[revTPSS] cubic MnTe (space group Fm-3m) (remark: not the ground state): net magnetization = 2.3 Bohr magnetons per atom
[rev-vdW-DF2] WVSeTe3 (space group P3m1), +2.4% biaxial strain in the (0001) plane: net magnetization = 0.2 Bohr magnetons per atom